Simulation summary

With r2SCAN+rVV10, we obtain for P63/mmc BN(0001) on Pnnm PtO2(010) a work of separation of 0.34 J m-2, a shortest interatomic distance across the interface of 2.69 Å and an interface dipole Δ of -1.19 eV.
With r2SCAN+rVV10, we obtain for Fddd Sc2S3(001) with a P-4m2 InGaAs2(100) [zincblende (110)] overlayer a work of separation of 0.45 J m-2, a shortest interatomic distance across the interface of 2.76 Å and an interface dipole Δ of 0.21 eV.
Calculations on an Ag3Sn/Ge(111) Schottky junction with r2SCAN with HSE06 band edges (remark: this method failed its lab check) yield a barrier height ΦBn of 0.66 eV and a barrier height ΦBp of -0.01 eV.
With r2SCAN with HSE06 band edges, we obtain for a TiCu/3C-SiC(110) Schottky junction (remark: this method failed its lab check) a barrier height ΦBn of 0.36 eV and a barrier height ΦBp of 1.86 eV.
With r2SCAN+rVV10 with HSE06 band edges, we obtain for Pnma Li3PO4(100) on P63/mmc LiNbO2(0001) a valence band lineup (Li3PO4 measured from LiNbO2) of -4.49 eV and a conduction band lineup (Li3PO4 measured from LiNbO2) of 1.12 eV.
Calculations on a V3B2/4H-SiC(0001) Schottky junction with DFT-r2SCAN yield an interfacial energy σ of 2.70 J m-2.
Calculations on Pnma ZrGe(001) on Im-3m Cs(110) with r2SCAN+rVV10 yield a work of separation of 0.78 J m-2, a shortest interatomic distance across the interface of 3.50 Å and a work function difference (ZrGe minus Cs) of 1.68 eV.
With r2SCAN+rVV10, we obtain for ZnO(10−10) covered by Al(001) (remark: this method failed its lab check) a work of separation of 1.85 J m-2, an interfacial work of adhesion (bounded above by 2γ of the metal) of 1.85 J m-2 and an angle of contact of 57 degrees.
With r2SCAN+rVV10 with HSE06 band edges, we obtain for Pbcn Mo2C(101) on Fm-3m K2O(110) (remark: this method failed a lab check: a barrier's change between two metals on one substrate) a barrier height ΦBn of 0.34 eV and a barrier height ΦBp of 2.88 eV.
Calculations on Pmc21 AlGaN2(010) [wurtzite (10-10)] covered by P63/mmc BN(0001) with r2SCAN+rVV10 with HSE06 band edges yield a valence band lineup (BN measured from AlGaN2) of 0.35 eV and a conduction band lineup (BN measured from AlGaN2) of 1.47 eV.
Calculations on a WSTe/MoSSe van der Waals heterostructure with r2SCAN+rVV10 yield an adhesion energy of 18.34 meV/Å², a vertical distance between the layers of 3.754 Å and an interface dipole Δ of -0.116 eV.
Calculations on TaY on amorphous ZrO2 with DFT-r2SCAN (remark: a learned potential made the glass; this method failed a lab check: effective work function on HfO₂) yield a gate electrode EWF of 3.519 eV.